1. (001) Cu₂GeS₄Sr surface (space group I-42m): r²SCAN+rVV10 surface energy γ 0.47 J/m^2
2. (11-20) AlSbTeZn surface (space group R3m): RPBE (remark: on (11−20), nearest to Al and Sb) RPBE dissociative adsorption energy of H₂ (adjacent fragments) 0.42 eV